Computed values

With r²SCAN, we obtain for Ta12Nb12In7C12 (space group P-6m2) a ΔE_f of -0.58 eV/atom.
With r²SCAN+rVV10, we obtain for Bi12MoSb11Te35S (space group P1) a ΔE_f of -0.19 eV/atom.